When ZnHgTe2 (R3m) is calculated with Stillinger-Weber (force field), the volume is 31 Å³ per atom.

When the (010) surface of NbW2 (Fmmm) (11.4 Å film) is calculated with PBE+SOC (remark: doubtful: it includes the strain energy of another functional's geometry), the surface energy is 2.9 J/m².

When the ordered Sc0.5Ga0.25Al0.25N(110) surface (P4/mmm, No. 123) (t_film = 10.8 Å) is calculated with HSE06, the calculated band gap is 1.5 eV.

We ran PBEsol on C14 Laves phase KAu2 (P63/mmc) and found that its density of states within about 0.4 eV of the Fermi level is 0.248 states/eV per atom.